gold ad-atom on a free-standing TiS3 sheet one layer thick / HSE (remark: such sites, shapes and spins missed their lab check) / h_Au above the outer atomic plane (q = 0): 0.69 Å / Bader charge on Au (q = 0): 0.11 e